{"formula": "RhPdSb", "sg": "P21/m, no. 11", "case": "non-spin-polarized", "xc": "r²SCAN", "V/N [A^3/atom]": 17.4}
{"formula": "GdB3O6", "sg": "C2/c", "xc": "r²SCAN", "mass density [g cm⁻³]": 4.84, "energy relative to the most stable decomposition products [meV per atom]": 2, "cohesive energy [eV/atom]": 6.91}
{"formula": "SrPdIn3", "sg": "Pnma, no. 62", "case": "(212) surface", "xc": "r²SCAN", "surface formation energy [J/m²]": 0.73}
{"formula": "Bi2GeTe4", "sg": "R-3m", "xc": "HSE06", "remark": "without spin-orbit coupling", "theoretical energy band gap [eV]": 1.00, "observed": "band gap 0.19 eV (trigonal)"}
{"formula": "Cu2In2Se3S", "sg": "C2", "xc": "r²SCAN", "net spin moment [μB per atom]": 0.00}
{"formula": "FeCo7", "sg": "Fm-3m, no. 225", "case": "(110) surface", "xc": "r²SCAN", "surface formation energy [J/m²]": 2.76}
{"formula": "ZrBe", "sg": "Cmcm, no. 63", "xc": "r²SCAN", "remark": "the magnetic order is undecided", "max. atomic moment [μB]": 0.23, "volume magnetization μ0M [T]": 0.21, "magnitude of the spin polarisation of the Fermi-level density of states [%]": 3, "energy gain of the FM state over the most stable alternative spin configuration [meV per magnetic atom]": -1}
{"formula": "CdMn2O4", "sg": "I41/amd, no. 141", "xc": "r²SCAN", "V/N [A^3/atom]": 11.9}
{"formula": "Sc2OsAu", "sg": "Fm-3m", "xc": "r²SCAN", "mass density [g cm⁻³]": 11.20, "energy relative to the most stable decomposition products [meV per atom]": 98, "cohesive energy [eV/atom]": 5.53, "density of states at the Fermi energy [per eV per atom]": 0.56}
{"formula": "Cr3Ir7", "sg": "Amm2", "case": "double counting: fixed, bands: pbesol, kelvin: 600", "xc": "PBEsol+DMFT at 600 K with a fixed double counting", "share of the density of states projected onto magnetic ions at the poorer gap edge in dynamical mean-field theory (0 if there is no gap or a wide band sets it) [%]": 0.00}
{"formula": "Sc2Pd", "sg": "Fd-3m", "xc": "r²SCAN", "theoretical energy band gap [eV]": 0.00}
{"formula": "Th2Pt4P3", "sg": "I-4m2, no. 119", "xc": "r²SCAN", "mass density [g cm⁻³]": 13.27, "energy relative to the most stable decomposition products [meV per atom]": 61, "cohesive energy [eV/atom]": 6.14, "density of states at the Fermi energy [per eV per atom]": 0.44}
{"formula": "Al2(CN2)3", "sg": "R-3c", "xc": "r²SCAN", "ΔHf [eV/atom]": -0.53}
{"formula": "Ca2PbSnTe4", "sg": "I-4m2, no. 119", "xc": "HSE06", "theoretical minimum direct energy gap [eV]": 1.35, "mass density [g cm⁻³]": 5.74, "energy relative to the most stable decomposition products [meV per atom]": 16}
{"formula": "SrBiO2Cl", "sg": "Cmcm, no. 63", "xc": "r²SCAN", "bulk elastic modulus [GPa]": 46}
{"formula": "(BrOF2)(AsF6)", "sg": "Pna21, no. 33", "xc": "r2SCAN+rVV10", "mass density [g cm⁻³]": 3.51, "energy relative to the most stable decomposition products [meV per atom]": 10, "cohesive energy [eV/atom]": 2.92}